Simulation summary

Crystal	Symmetry	Case	Functional	Result
TiMo2NbS8	No. 156	under biaxial strain of +1% in the (0001) plane	PBE+D3(BJ)	DOS within ~0.4 eV of E_F 0.312 states/eV per atom; elastic strain energy 2.371 meV per atom; avg. in-plane stress (+ = tension) 2.434 GPa
MgIrP2	R3m	-	PET-OMat-S (machine-learned potential)	E_f -0.2 eV/atom